Relaxed structures from a DFT study of Au on Si's site in SiC (F-43m)

They can include metastable forms and reference structures, such as a clean host or a free molecule. Learned potentials proposed many of the starting structures, and made any amorphous part.

A periodic cell (AuC128Si127, charge +1, net moment 2 μB), relaxed in r2SCAN:
256
Lattice="-8.7134 8.7134 8.7134 8.7134 -8.7134 8.7134 8.7134 8.7134 -8.7134" pbc="T T T"
C 7.528 7.479 -7.479
Si 8.734 6.486 -6.486
Si 6.52 8.727 -6.499
C 7.621 5.415 -5.416
C 11.979 5.444 -5.444
C 5.435 7.617 -5.428
C 9.803 7.617 -5.43
Si 4.358 4.357 -4.358
Si 8.718 4.337 -4.337
Si 6.536 6.528 -4.345
Si 10.897 6.527 -4.343
Si 4.35 8.717 -4.347
C 7.623 3.257 -3.257
C 11.981 3.268 -3.268
C 5.444 5.443 -3.263
C 9.804 5.44 -3.261
C 3.266 7.625 -3.265
C 7.624 7.622 -3.264
C 5.445 9.803 -3.263
C 3.269 11.976 -3.271
Si 4.355 2.181 -2.182
Si 8.715 2.171 -2.172
Si 13.067 2.18 -2.18
Si 6.535 4.353 -2.175
Si 10.893 4.354 -2.173
Si 4.357 6.538 -2.177
Si 8.714 6.532 -2.174
Si 2.176 8.715 -2.177
Si 6.535 8.714 -2.175
Si 4.356 10.89 -2.176
C 3.255 1.089 -1.089
C 7.621 1.086 -1.086
C 11.988 1.088 -1.088
C 5.442 3.266 -1.088
C 9.805 3.263 -1.087
C 7.624 5.443 -1.088
C 3.268 5.45 -1.09
C 1.088 7.625 -1.09
C 5.446 7.625 -1.089
C 3.267 9.802 -1.089
C 3.278 14.142 -1.097
Au 0 0 0
Si 4.35 0 0
Si 8.713 0 0
Si 13.076 0 0
Si 2.193 2.214 -0.014
Si 6.532 2.176 -0.001
Si 10.895 2.176 0
Si 0 4.369 0
Si 4.363 4.367 -0.004
Si 8.713 4.353 0
Si 2.178 6.538 -0.001
Si 6.537 6.536 -0.001
Si 0 8.713 0
Si 4.357 8.713 0
Si 2.178 10.888 0
Si 0 13.058 0
Si 4.363 13.06 0.004
Si 2.193 15.212 0.013
C 3.255 -1.089 1.089
C 7.621 -1.086 1.086
C 11.988 -1.088 1.088
C 5.438 1.088 1.088
C 9.805 1.086 1.086
C 14.172 1.089 1.089
C -1.09 3.283 1.096
C 3.278 3.285 1.096
C 7.622 3.264 1.087
C 11.985 3.266 1.088
C 1.089 5.449 1.091
C 5.448 5.449 1.088
C 9.803 5.443 1.088
C -1.088 7.625 1.089
C 3.267 7.625 1.088
C 7.625 7.624 1.088
C 1.088 9.802 1.089
C 5.446 9.802 1.088
C -1.089 11.977 1.091
C 3.268 11.976 1.09
C 1.089 14.144 1.096
C 1.185 1.234 1.234
Si 4.355 -2.182 2.181
Si 8.715 -2.172 2.171
Si 13.068 -2.18 2.18
Si 2.193 -0.014 2.214
Si 6.532 -0.001 2.176
Si 10.895 0 2.176
Si -0.021 2.227 2.227
Si 4.359 2.18 2.18
Si 8.712 2.172 2.172
Si 13.071 2.181 2.181
Si -2.184 4.37 2.186
Si 2.177 4.368 2.185
Si 6.534 4.354 2.173
Si 10.892 4.353 2.175
Si -0.001 6.539 2.181
Si 4.356 6.536 2.175
Si 8.713 6.532 2.174
Si -2.177 8.715 2.177
Si 2.176 8.712 2.177
Si 6.535 8.713 2.175
Si 0 10.888 2.181
Si 4.358 10.889 2.177
Si -2.178 13.058 2.185
Si 2.183 13.056 2.186
C 7.623 -3.257 3.257
C 11.981 -3.268 3.267
C 5.442 -1.088 3.266
C 9.805 -1.087 3.263
C -1.09 1.096 3.283
C 3.278 1.097 3.285
C 7.622 1.087 3.263
C 11.985 1.088 3.266
C -3.266 3.27 3.27
C 1.092 3.298 3.297
C 5.446 3.268 3.267
C 9.804 3.257 3.257
C 7.623 5.44 3.26
C -1.09 5.453 3.273
C 3.269 5.451 3.27
C -3.266 7.625 3.264
C 1.089 7.625 3.27
C 5.445 7.624 3.263
C 9.802 7.622 3.264
C -1.09 9.801 3.27
C 3.266 9.802 3.265
C -3.27 11.976 3.271
C 1.09 11.974 3.273
Si 8.718 -4.337 4.337
Si 8.709 4.337 4.337
Si 6.53 6.527 4.343
Si 10.891 6.528 4.345
Si 4.35 8.709 4.346
Si 4.358 -4.358 4.357
Si 6.535 -2.175 4.353
Si 10.893 -2.173 4.353
Si 0 0 4.369
Si 4.363 -0.004 4.367
Si 8.713 0 4.353
Si -2.184 2.186 4.37
Si 2.177 2.185 4.368
Si 6.534 2.173 4.354
Si 10.892 2.175 4.353
Si -4.358 4.357 4.357
Si -0.005 4.376 4.376
Si 4.355 4.356 4.356
Si -2.18 6.54 4.359
Si 2.178 6.538 4.36
Si 0 8.713 4.36
Si -2.178 10.888 4.36
Si 2.18 10.887 4.36
C 7.622 -5.416 5.415
C 11.979 -5.444 5.443
C 5.444 -3.263 5.442
C 9.804 -3.261 5.44
C 7.624 -1.088 5.443
C 1.089 1.091 5.449
C 5.448 1.088 5.448
C 9.803 1.088 5.443
C 7.623 3.261 5.44
C -3.268 5.446 5.446
C 5.447 5.444 5.443
C 9.805 5.416 5.415
C -1.091 7.627 5.45
C 3.271 7.625 5.447
C 7.624 7.617 5.43
C -3.271 9.802 5.447
C 1.091 9.8 5.45
C 5.435 9.81 5.428
C 3.268 -1.09 5.45
C -1.09 3.273 5.453
C 3.269 3.271 5.451
C 1.09 5.456 5.456
Si 8.734 -6.486 6.486
Si 6.536 -4.345 6.528
Si 10.897 -4.343 6.527
Si 4.358 -2.177 6.538
Si 8.714 -2.174 6.532
Si 2.178 0 6.538
Si 6.537 -0.001 6.536
Si -0.001 2.181 6.539
Si 4.356 2.175 6.536
Si 8.713 2.174 6.532
Si 6.53 4.343 6.527
Si 10.891 4.345 6.528
Si -2.18 4.36 6.54
Si 2.178 4.36 6.538
Si -4.354 6.533 6.533
Si -0.001 6.542 6.542
Si 4.358 6.532 6.532
Si 8.693 6.486 6.486
Si -2.181 8.714 6.537
Si 2.181 8.713 6.537
Si 6.521 8.7 6.499
C 7.529 -7.479 7.479
C 9.899 7.48 7.478
C 5.436 -5.429 7.616
C 9.803 -5.43 7.617
C 3.266 -3.265 7.625
C 7.624 -3.264 7.622
C 1.088 -1.09 7.625
C 5.447 -1.089 7.625
C -1.088 1.089 7.625
C 3.267 1.088 7.625
C 7.625 1.089 7.624
C -3.266 3.265 7.625
C 1.089 3.27 7.625
C 5.445 3.263 7.623
C 9.802 3.264 7.622
C -1.091 5.45 7.626
C 3.271 5.448 7.625
C 7.624 5.43 7.617
C -3.275 7.625 7.625
C 1.092 7.627 7.627
C 5.459 7.624 7.624
Si 6.521 -6.499 8.727
Si 4.35 -4.347 8.717
Si 2.176 -2.177 8.714
Si 6.535 -2.175 8.714
Si 0 0 8.713
Si 4.357 0 8.713
Si -2.177 2.177 8.714
Si 2.176 2.177 8.712
Si 6.535 2.175 8.713
Si 4.35 4.347 8.709
Si 0 4.36 8.713
Si -2.181 6.537 8.714
Si 2.181 6.537 8.713
Si 6.52 6.499 8.7
C 5.445 -3.263 9.803
C 3.267 -1.089 9.802
C 1.088 1.089 9.802
C 5.447 1.088 9.802
C -1.09 3.27 9.801
C 3.266 3.265 9.802
C -3.271 5.448 9.801
C 1.091 5.45 9.8
C 5.435 5.428 9.81
Si 4.356 -2.176 10.89
Si 2.178 0 10.888
Si 0 2.181 10.887
Si 4.358 2.177 10.889
Si -2.178 4.36 10.888
Si 2.18 4.36 10.887
C 3.269 -3.271 11.976
C -1.089 1.091 11.977
C 3.268 1.09 11.976
C -3.27 3.271 11.976
C 1.09 3.273 11.974
Si 0 0 13.058
Si 4.363 0.004 13.06
Si -2.178 2.185 13.058
Si 2.184 2.186 13.056
C 3.278 -1.097 14.141
C 1.09 1.096 14.143
Si 2.193 0.014 15.212

A periodic cell (AuC128Si127, charge +1), relaxed in r2SCAN:
256
Lattice="-8.7134 8.7134 8.7134 8.7134 -8.7134 8.7134 8.7134 8.7134 -8.7134" pbc="T T T"
Au 8.712 8.713 -8.712
Si 6.533 8.722 -6.533
C 9.795 7.617 -5.458
C 5.448 7.612 -5.449
Si 4.358 4.357 -4.358
Si 6.541 6.526 -4.354
Si 10.892 6.529 -4.358
Si 4.359 8.717 -4.36
C 3.266 3.273 -3.266
C 11.981 3.268 -3.267
C 5.447 5.445 -3.268
C 9.802 5.443 -3.269
C 3.273 7.626 -3.274
C 7.627 7.623 -3.275
C 5.452 9.801 -3.274
C 3.272 11.971 -3.272
Si 4.356 2.184 -2.179
Si 8.714 2.172 -2.171
Si 13.067 2.187 -2.173
Si 2.188 4.385 -2.189
Si 6.537 4.355 -2.178
Si 10.891 4.358 -2.176
Si 4.364 6.542 -2.182
Si 8.714 6.534 -2.18
Si 2.181 8.714 -2.182
Si 6.54 8.714 -2.182
Si 4.362 10.886 -2.18
Si 2.182 13.05 -2.182
C 1.177 16.148 -1.178
C 3.256 1.096 -1.082
C 7.621 1.087 -1.085
C 11.988 1.09 -1.087
C 1.097 3.31 -1.097
C 5.445 3.27 -1.089
C 9.804 3.267 -1.088
C 7.625 5.446 -1.091
C 3.275 5.46 -1.092
C 1.091 7.627 -1.091
C 5.453 7.627 -1.092
C 9.798 7.626 -1.092
C 3.273 9.799 -1.091
C 1.092 11.967 -1.092
C 5.455 11.97 -1.09
C 3.29 14.123 -1.092
Si 4.351 0 0
Si 8.713 0 0
Si 13.076 0 0
Si 2.204 2.248 -0.02
Si 6.533 2.179 -0.001
Si 10.893 2.179 0.001
Si 0 4.386 0
Si 4.372 4.379 -0.005
Si 8.713 4.356 0
Si 2.183 6.545 0
Si 6.542 6.541 -0.001
Si 10.884 6.54 0.001
Si 0 8.713 0
Si 4.363 8.713 0
Si 2.183 10.882 0
Si 0 13.041 0
Si 4.372 13.048 0.005
Si 2.204 15.179 0.02
C 5.439 1.09 1.086
C 9.805 1.087 1.085
C 14.171 1.096 1.082
C -1.097 3.31 1.097
C 3.291 3.303 1.092
C 7.622 3.267 1.088
C 11.982 3.27 1.089
C 9.801 5.446 1.091
C 1.092 5.459 1.092
C 5.455 5.457 1.09
C -1.092 7.627 1.091
C 3.273 7.628 1.091
C 7.628 7.626 1.092
C 1.091 9.799 1.091
C 5.453 9.799 1.092
C -1.092 11.967 1.092
C 3.275 11.966 1.092
C 1.096 14.116 1.097
C 1.178 1.279 1.177
C -1.178 16.147 1.177
Si 2.18 -0.009 2.18
Si 6.532 -0.001 2.173
Si 10.895 0 2.173
Si -0.02 2.247 2.204
Si 4.359 2.187 2.172
Si 8.712 2.172 2.171
Si 13.071 2.184 2.179
Si -2.189 4.385 2.188
Si 2.182 4.376 2.182
Si 6.535 4.358 2.176
Si 10.889 4.355 2.178
Si -0.001 6.545 2.183
Si 4.362 6.54 2.18
Si 8.712 6.534 2.18
Si -2.182 8.714 2.182
Si 2.181 8.712 2.182
Si 6.54 8.713 2.181
Si 0 10.882 2.183
Si 4.364 10.884 2.182
Si -2.183 13.05 2.182
Si 2.188 13.042 2.188
Si 0.019 15.179 2.204
C 7.623 -3.256 3.258
C 5.44 -1.088 3.261
C 9.805 -1.086 3.26
C -1.082 1.096 3.256
C 3.264 1.101 3.264
C 7.621 1.086 3.26
C 11.986 1.088 3.261
C -3.267 3.273 3.266
C 1.092 3.303 3.291
C 5.445 3.268 3.266
C 9.803 3.256 3.258
C 7.624 5.443 3.268
C 11.979 5.445 3.268
C -1.092 5.46 3.276
C 3.272 5.455 3.272
C -3.274 7.626 3.273
C 1.091 7.628 3.273
C 5.452 7.625 3.273
C 9.8 7.623 3.274
C -1.091 9.799 3.273
C 3.273 9.8 3.273
C -3.273 11.971 3.272
C 1.091 11.966 3.276
C -1.093 14.123 3.291
C 3.266 14.153 3.266
Si 8.718 -4.335 4.341
Si 10.895 -2.171 4.349
Si 6.531 2.17 4.349
Si 8.708 4.334 4.341
Si 4.358 -4.357 4.358
Si 6.533 -2.173 4.351
Si 0 0 4.351
Si 4.354 -0.004 4.354
Si 8.713 0 4.35
Si -2.179 2.184 4.356
Si 2.172 2.187 4.359
Si 10.893 2.173 4.351
Si -4.358 4.357 4.358
Si -0.005 4.379 4.372
Si 4.355 4.356 4.355
Si -2.182 6.542 4.364
Si 2.18 6.54 4.362
Si 6.534 6.529 4.357
Si 10.886 6.526 4.354
Si -4.36 8.717 4.359
Si 0 8.713 4.363
Si 4.359 8.709 4.359
Si -2.18 10.886 4.362
Si 2.181 10.884 4.364
Si 0.005 13.048 4.373
C 7.621 -5.41 5.422
C 5.441 -3.258 5.441
C 9.805 -3.253 5.438
C 3.261 -1.088 5.44
C 7.622 -1.086 5.44
C 1.086 1.09 5.439
C 5.44 1.087 5.44
C 9.804 1.085 5.44
C -1.089 3.27 5.445
C 3.266 3.268 5.445
C 7.621 3.253 5.438
C -3.268 5.445 5.447
C 5.447 5.44 5.447
C 9.805 5.41 5.423
C -5.449 7.612 5.449
C 5.449 9.814 5.449
C 1.09 5.457 5.455
C -1.092 7.627 5.453
C 3.273 7.625 5.452
C 7.631 7.617 5.457
C -3.274 9.801 5.452
C 1.092 9.799 5.453
C -1.09 11.969 5.455
Si 8.733 -6.466 6.509
Si 6.531 -4.337 6.531
Si 4.351 -2.173 6.533
Si 8.713 -2.169 6.53
Si 2.173 -0.001 6.532
Si 6.531 -0.001 6.531
Si -0.001 2.179 6.533
Si 4.349 2.17 6.532
Si 8.713 2.168 6.53
Si 6.525 4.328 6.525
Si -2.178 4.355 6.537
Si 2.176 4.358 6.536
Si -4.354 6.526 6.541
Si -0.002 6.54 6.542
Si 4.357 6.529 6.534
Si 8.693 6.466 6.509
Si -6.534 8.722 6.533
Si -2.182 8.714 6.54
Si 2.181 8.713 6.54
Si 6.533 8.704 6.533
C 7.536 -7.435 7.535
C 5.423 -5.41 7.621
C 3.258 -3.257 7.623
C 7.621 -3.254 7.621
C 5.44 -1.086 7.622
C -1.086 1.087 7.622
C 3.26 1.086 7.621
C 7.622 1.086 7.622
C 1.087 3.267 7.623
C 5.437 3.253 7.622
C -1.091 5.446 7.626
C 3.268 5.443 7.624
C 7.616 5.403 7.617
C -3.275 7.623 7.627
C 1.091 7.626 7.628
C 5.457 7.617 7.631
Si 6.509 -6.466 8.733
Si 4.341 -4.335 8.718
Si 6.53 -2.169 8.714
Si 0 0 8.713
Si 4.35 0 8.713
Si -2.171 2.172 8.715
Si 2.171 2.172 8.712
Si 6.53 2.168 8.713
Si 4.34 4.334 8.708
Si 0 4.356 8.713
Si -2.181 6.534 8.714
Si 2.18 6.534 8.713
Si 6.509 6.465 8.694
C 5.437 -3.253 9.805
C 3.26 -1.086 9.805
C 1.085 1.087 9.805
C 5.44 1.085 9.804
C -1.088 3.267 9.804
C 3.258 3.256 9.803
C -3.269 5.443 9.802
C 1.09 5.446 9.801
C 5.422 5.409 9.805
C -5.458 7.617 9.795
C -1.092 7.626 9.799
C 3.274 7.623 9.8
Si 4.349 -2.171 10.895
Si 2.173 0 10.895
Si 0 2.179 10.894
Si 4.351 2.173 10.893
Si -2.176 4.358 10.891
Si 2.177 4.355 10.889
Si -4.358 6.529 10.892
Si 0.001 6.541 10.884
Si 4.354 6.525 10.886
C -1.087 1.09 11.988
C 3.261 1.088 11.987
C -3.267 3.268 11.981
C 1.089 3.27 11.982
C 3.267 5.445 11.98
Si 0 0 13.076
Si -2.173 2.187 13.067
Si 2.179 2.184 13.071
C 1.082 1.096 14.171

A periodic cell (AuC128Si127, charge +1), relaxed in HSE06:
256
Lattice="-8.6976 8.6976 8.6976 8.6976 -8.6976 8.6976 8.6976 8.6976 -8.6976" pbc="T T T"
Si 6.523 8.708 -6.523
C 5.442 7.599 -5.443
C 9.777 7.603 -5.449
Si 4.353 8.7 -4.353
Si 4.35 4.349 -4.35
Si 6.529 6.514 -4.347
Si 10.872 6.517 -4.35
C 7.609 3.25 -3.252
C 3.26 3.268 -3.26
C 11.96 3.262 -3.26
C 5.437 5.435 -3.262
C 9.784 5.433 -3.263
C 3.268 7.613 -3.269
C 7.613 7.61 -3.269
C 5.442 9.783 -3.268
C 3.266 11.949 -3.266
Si 4.347 2.18 -2.175
Si 8.698 2.169 -2.167
Si 13.044 2.184 -2.167
Si 6.525 4.348 -2.174
Si 2.185 4.38 -2.185
Si 10.871 4.35 -2.172
Si 4.357 6.531 -2.178
Si 8.698 6.522 -2.176
Si 2.178 8.698 -2.178
Si 6.529 8.698 -2.178
Si 4.354 10.866 -2.176
Si 2.178 13.025 -2.178
C 1.164 16.119 -1.165
C 3.248 1.095 -1.079
C 7.607 1.086 -1.083
C 11.966 1.088 -1.084
C 1.095 3.309 -1.095
C 5.434 3.265 -1.086
C 9.786 3.261 -1.085
C 7.611 5.436 -1.089
C 3.27 5.452 -1.089
C 1.089 7.614 -1.089
C 5.443 7.614 -1.09
C 9.78 7.612 -1.09
C 3.267 9.78 -1.089
C 1.09 11.944 -1.09
C 5.445 11.947 -1.088
C 3.283 14.097 -1.09
Au 0 0 0
Si 4.342 0 0
Si 8.697 0 0
Si 13.052 0 0
Si 2.201 2.249 -0.023
Si 6.521 2.175 0
Si 10.874 2.175 0.001
Si 8.697 4.349 0
Si 0 4.381 0
Si 4.364 4.372 -0.004
Si 2.179 6.534 0
Si 6.53 6.529 -0.001
Si 10.864 6.529 0.001
Si 0 8.698 0
Si 4.356 8.698 0
Si 2.179 10.861 0.001
Si 0 13.014 0
Si 4.364 13.023 0.005
Si 2.201 15.146 0.023
C 5.428 1.088 1.084
C 9.787 1.086 1.083
C 14.146 1.095 1.08
C -1.096 3.309 1.096
C 3.283 3.298 1.09
C 7.608 3.261 1.086
C 11.961 3.265 1.087
C 5.445 5.448 1.089
C 9.783 5.436 1.089
C 1.09 5.451 1.091
C -1.09 7.614 1.09
C 3.267 7.615 1.09
C 7.614 7.612 1.09
C 1.089 9.781 1.09
C 5.443 9.781 1.09
C -1.091 11.944 1.091
C 3.27 11.943 1.09
C 1.095 14.087 1.096
C 1.164 1.277 1.165
C -1.165 16.119 1.165
Si 8.698 -2.169 2.167
Si 2.174 -0.01 2.175
Si 6.519 -0.001 2.169
Si 10.875 0.001 2.169
Si -0.023 2.249 2.202
Si 4.35 2.184 2.168
Si 8.696 2.169 2.167
Si 13.047 2.18 2.175
Si 10.87 4.348 2.174
Si -2.186 4.38 2.186
Si 2.178 4.37 2.179
Si 6.523 4.35 2.173
Si -0.001 6.534 2.18
Si 4.354 6.529 2.177
Si 8.697 6.522 2.177
Si -2.179 8.698 2.179
Si 2.178 8.697 2.179
Si 6.529 8.697 2.178
Si 0 10.861 2.18
Si 4.357 10.864 2.179
Si -2.179 13.025 2.179
Si 2.185 13.015 2.186
Si 0.023 15.146 2.202
C -1.08 1.095 3.249
C 7.609 -3.25 3.252
C 5.429 -1.086 3.255
C 9.787 -1.084 3.254
C 3.254 1.099 3.255
C 7.607 1.084 3.254
C 11.966 1.086 3.255
C 9.786 3.25 3.252
C -3.261 3.268 3.26
C 1.089 3.298 3.284
C 5.435 3.262 3.26
C 3.266 5.446 3.267
C 7.61 5.433 3.264
C 11.957 5.435 3.263
C -1.09 5.452 3.271
C -3.269 7.613 3.269
C 1.089 7.615 3.268
C 5.442 7.612 3.269
C 9.781 7.61 3.27
C -1.09 9.78 3.268
C 3.268 9.782 3.269
C -3.267 11.949 3.267
C 1.089 11.943 3.271
C -1.09 14.097 3.284
C 3.26 14.127 3.26
Si 8.702 -4.326 4.333
Si 6.52 -2.168 4.343
Si 10.875 -2.166 4.341
Si 0 0 4.343
Si 4.344 -0.003 4.344
Si 8.697 0 4.342
Si -2.175 2.18 4.348
Si 6.519 2.166 4.341
Si 10.874 2.168 4.343
Si 4.347 4.348 4.348
Si 8.693 4.326 4.333
Si 10.865 6.514 4.347
Si 4.35 -4.349 4.351
Si 2.167 2.184 4.351
Si -4.351 4.349 4.351
Si -0.005 4.372 4.365
Si -2.179 6.531 4.357
Si 2.176 6.529 4.355
Si 6.522 6.517 4.35
Si -4.354 8.7 4.354
Si 0 8.698 4.356
Si 4.353 8.695 4.354
Si -2.177 10.866 4.355
Si 2.178 10.864 4.357
Si 0.004 13.023 4.365
C 7.607 -5.4 5.414
C 5.431 -3.252 5.431
C 9.787 -3.246 5.427
C 3.254 -1.086 5.43
C 7.608 -1.083 5.43
C 1.084 1.088 5.429
C 5.428 1.085 5.429
C 9.787 1.083 5.43
C 7.607 3.246 5.427
C -1.087 3.265 5.435
C 3.26 3.262 5.435
C -3.263 5.435 5.438
C 1.088 5.448 5.446
C 5.437 5.43 5.438
C 9.787 5.4 5.414
C -5.443 7.599 5.443
C -1.09 7.614 5.444
C 3.268 7.612 5.443
C 7.618 7.603 5.45
C -3.269 9.783 5.443
C 1.089 9.781 5.444
C 5.442 9.797 5.443
Si 8.72 -6.449 6.496
Si 6.519 -4.328 6.52
Si 4.343 -2.168 6.521
Si 8.697 -2.163 6.518
Si 2.168 -0.001 6.52
Si 6.519 -0.001 6.519
Si -0.001 2.175 6.521
Si 4.34 2.166 6.52
Si 8.697 2.163 6.518
Si -2.174 4.348 6.526
Si 6.512 4.318 6.512
Si 2.172 4.35 6.524
Si 8.674 6.449 6.496
Si -4.348 6.514 6.53
Si -0.002 6.529 6.531
Si 4.35 6.517 6.523
Si -6.524 8.708 6.524
Si -2.178 8.698 6.529
Si 2.177 8.697 6.529
Si 6.523 8.688 6.524
C 7.532 -7.421 7.533
C 5.413 -5.4 7.608
C 3.251 -3.25 7.609
C 7.607 -3.246 7.608
C 5.429 -1.083 7.608
C -1.083 1.086 7.608
C 3.253 1.084 7.608
C 7.607 1.083 7.608
C 5.427 3.246 7.608
C 1.085 3.261 7.609
C -1.089 5.436 7.612
C 3.263 5.433 7.611
C 7.602 5.389 7.602
C -3.27 7.61 7.614
C 1.089 7.612 7.615
C 5.449 7.603 7.619
Si 6.495 -6.449 8.721
Si 4.332 -4.326 8.702
Si 6.517 -2.163 8.698
Si 0 0 8.698
Si 4.341 0 8.698
Si -2.167 2.169 8.699
Si 2.166 2.169 8.697
Si 6.517 2.163 8.698
Si 0 4.349 8.698
Si 4.332 4.326 8.693
Si 6.495 6.449 8.675
Si -2.177 6.522 8.699
Si 2.176 6.522 8.697
C 5.427 -3.246 9.788
C 3.253 -1.084 9.788
C 1.082 1.086 9.788
C 5.429 1.083 9.788
C 3.251 3.25 9.787
C -1.086 3.261 9.787
C -3.264 5.433 9.785
C 1.088 5.436 9.784
C 5.413 5.4 9.788
C -5.45 7.603 9.777
C -1.09 7.612 9.781
C 3.269 7.61 9.782
Si 4.34 -2.166 10.876
Si 2.168 0.001 10.876
Si 0 2.175 10.875
Si 4.343 2.168 10.875
Si 2.173 4.348 10.87
Si -2.173 4.35 10.872
Si -4.35 6.517 10.873
Si 4.347 6.514 10.866
C -1.085 1.088 11.967
C 3.254 1.086 11.966
C -3.26 3.262 11.96
C 1.086 3.265 11.961
C 3.262 5.435 11.958
Si -2.168 2.184 13.045
Si 2.175 2.18 13.048
Si 0 0 13.053
C 1.079 1.095 14.147
